First-principles data

1. 4H-SiC in P6_3mc, No. 186, complex of Ga replacing Si and Be replacing Si, 4H polytype, charge 0, spin 1/2, on the hexagonal site of Si and the hexagonal site of Si, about C1 symmetry, nucleus: C with 1 Be at 1.83 Å, 2 Si at 1.84 to 1.86 Å and 1 Ga at 2.09 Å, 3.1 Å from the atom with the most spin: PBEsol on HSE06 geometries (remark: not fully relaxed; probably depends on the cell's size) A_iso(¹³C) 5.69 MHz, ¹³C anisotropic hyperfine parameter b (A∥ = a + 2b) 5.76 MHz, integrated spin magnetization in the atom's Voronoi volume 0.057 electrons